Simulation summary

| Compound | System | Functional | Remark | Energy relative to 0.5 anatase TiO2 + 0.5 rutile SnO2 [meV per formula unit] |
|---|---|---|---|---|
| TiO2/SnO2 superlattice (anatase structure, (001) orientation) | repeating sequence of 2 then 2 cation planes, unstressed cell | GGA-PBEsol | not checked against measurements | 190.7 |